Computed values

[PET-MAD-S 1.6+D3(BJ) (machine-learned potential)] NbP (space group I41md), -1.5% biaxial strain in the (100) plane: lowest optical phonon at the zone centre (negative if imaginary) = 183.3 cm⁻¹
[PBE] CuAl (space group #59), (010)-plane biaxial strain: +3.6%, cell clamped out of plane: mean distance to the nearest neighbour = 2.617 Å, shortest distance from Al to its first shell of neighbours = 2.617 Å, longest distance from Al to its first shell of neighbours = 2.980 Å
[PBEsol] CuNb (space group #166), constrained to the MoCu lattice: density of states within about 0.2 eV of the Fermi level = 0.763 states/eV per atom, mean Fermi velocity = 5.775 10⁵ m/s
[SevenNet-0+D3(BJ) (machine-learned potential)] GaLiO₂ (space group #92): energy of formation = -2.10 eV/atom